Crystal & Symmetry & System & Method & Remark & CBM effective mass [m₀] \\
\hline
CuSiBiS & R3m, No. 160 & - & LAK & - & 0.22 \\
C$_{14}$H$_{14}$Cl$_{2}$N$_{2}$OZn & P-1, No. 2 & under 1 GPa & rVV10 & doubtful: the cell isn't fully relaxed & 5.92 \\
Sc$_{5}$GaN$_{6}$ & C2/m, No. 12 & +1% isotropic strain within the (001) plane & hybrid DFT (HSE06) & doubtful & 0.32 \\
CuAgAl2S2Te2 & C2 & P1 order with 50% unlike pairs & DFT (r2SCAN) & - & 0.21 \\
Cs$_{2}$ZnSi & Cmcm, No. 63 & -2% isotropic strain within the (001) plane & DFT (LDA) & doubtful: the result may have an error that comes from the set-up or the analysis & 0.33 \\
Cd4S3Te & Pm & - & DFT-PBEsol & - & 0.09 \\
Zn6S2SeTe3 & P3m1 & - & DFT (r2SCAN) & - & 0.15 \\
SnCdO2 & P21/m & - & DFT (r2SCAN) & - & 0.42 \\
W$_{3}$Se$_{2}$Te$_{4}$ & P3m1, No. 156 & - & DFT (LDA) & - & 0.45 \\
Cd$_{5}$OTe$_{4}$ & I-4m2, No. 119 & [001] axis strained uniaxially by -2.4% & DFT (r2SCAN) & - & 0.08 \\
ordered Sn$_{0.5}$Si$_{1.5}$O$_{3}$ & R3, No. 146 & - & DFT (LDA) & - & 1.28 \\
C$_{6}$H$_{6}$N$_{2}$O$_{2}$S & P-1, No. 2 & - & DFT (LDA) & - & 2.47 \\
SrAg$_{2}$Se$_{2}$ & C2/c, No. 15 & lattice fixed to that of SrAg$_{2}$Te$_{2}$ & DFT (r2SCAN) & - & 0.20 \\
Al$_{6}$AsP$_{5}$ & Cm, No. 8 & [001] axis strained uniaxially by -2% & DFT (r2SCAN) & - & 0.33 \\
ordered Hg$_{0.5}$Zn$_{0.5}$S$_{0.5}$Se$_{0.5}$ & P6$_{3}$mc, No. 186 & - & DFT-PBEsol & doubtful: the gap is so narrow that the bands may be inverted & 0.03 \\
C$_{6}$H$_{9}$N$_{3}$S$_{2}$ & P2$_{1}$, No. 4 & -1.2% isotropic strain within the (001) plane & r2SCAN+D3(BJ) & - & 2.70 \\